Computed values

- ordered Sn0.5Ge0.5S2, isolated sheet, uniaxial strain εyy = -1%, y in-plane and ⊥ shortest lattice vector: PBE IP 6.57 eV
- CoMo2 (Fmmm): PBEsol volume 13.5 Å^3/atom